When the (101) surface of La2Rh2Pd in P4/mbm (5.1 Å film) is calculated with optB88-vdW, the N(E) within ~0.2 eV of E<sub>F</sub> is 0.575 states/eV per atom.
We ran r²SCAN+D3(BJ)-ATM on Mg<sub>5</sub>Zn<sub>4</sub> in I4/mmm and found that its N(E) within ~0.2 eV of E<sub>F</sub> is 0.327 states/eV per atom.